{"compound": "CaCo₂O₆Pt", "space_group": "Cmcm", "method": "DFT-r2SCAN", "theoretical density [g/cm^3]": 6.27, "decomposition energy (negative if stable) [meV/atom]": 15, "cohesive energy (E_coh) [eV atom⁻¹]": 4.98}